DFT results

2H-WSSe, biaxial ε∥ = -1%, (0001) plane by rev-vdW-DF2 → strain-induced change in total energy 3.293 meV per atom, direction-averaged in-plane stress σip (positive for tension) -2.672 GPa